DFT results

* tetragonal HfPdCu (P4/nmm), cobalt atom occupying a palladium lattice site, 1-in-8 replacement: DFT (PBEsol) ΔE_sub 1.0 eV
* trigonal B6P2AsSb3 (P3m1), neutral antimony self-interstitial, 48-atom simulation cell, with respect to the elemental phases: PET-OMat-S (machine-learned potential) formation energy E_f 6.7 eV
* FePd2Zn (P4/mmm): DFT (r2SCAN) (remark: doubtful: it includes the strain energy of another functional's geometry) ΔH_f -0.3 eV/atom
* Zr3CoBi (P21/m), (001) surface, 13.9 Å film: MACE-MPA-0 (machine-learned potential) surface formation energy 1.1 J/m2
* tetragonal ScZr4N4 (I4/m), indium atom occupying a scandium lattice site, 1-in-4 replacement: DFT (PBEsol) ΔE_sub 4.1 eV
* orthorhombic MgPtPd4 (100) surface (Cmmm), 7.8 Å thin film: mBEEF calculated electronic band gap 0.0 eV
* monoclinic BaSrBi4O8 (Cm): MACE-MPA-0+D3(BJ) (machine-learned potential) bulk elastic modulus 23 GPa
* TiNi2Sn (Fm-3m), (110) surface, 4.3 Å film: hybrid DFT (HSE06) (remark: doubtful: it includes the strain energy of another functional's geometry) surface formation energy 1.7 J/m2
* rhombohedral MgSc2GeO6 (R3), zirconium atom occupying a scandium lattice site (site 1 of 2), 1-in-14 replacement: DFT (r2SCAN) total spin moment m_s of the cell 1 Bohr magnetons, highest spin magnetic moment among all atomic sites 0.286 Bohr magnetons
* hexagonal Y2LuScO6 (P-6m2), chlorine atom occupying an oxygen lattice site (next to 3 Lu), 1-in-18 replacement: GAM (remark: doubtful) calculated largest eigenvalue gap in the neighborhood of the Fermi level 3.047 eV
* triclinic Sn4Si4C5Ge3 (P1), neutral silicon on the carbon site (site 3 of 5), supercell size: 32 atoms: DFT (PBEsol) density of states within about 0.4 eV of the Fermi energy 0.117 states/eV per atom
* tetragonal Ca4Mg (110) surface (I4/m), 20.3 Å thin film: rev-vdW-DF2 work function φ 3.0 eV
* hexagonal La3CSb (10-10) surface (P6_3/mmc), 12.1 Å thin film: DFT (PBEsol) density of states within about 0.2 eV of the Fermi energy 1.060 states/eV per atom
* monoclinic Ta4Se9S3 (Pm): DFT-LDA (remark: doubtful: it includes the strain energy of another functional's geometry) mixing energy relative to TaSe3 and TaS3 in the P21/m structure 5.105 meV per atom
* rhombohedral MgSc2Hf (R-3m): hybrid DFT (HSE06) (remark: doubtful: it includes the strain energy of another functional's geometry) ΔH_f 0.0 eV/atom
* tetragonal LaRhGa6 (P4/mmm): DFT (PBEsol) density of states within about 0.4 eV of the Fermi energy 0.331 states/eV per atom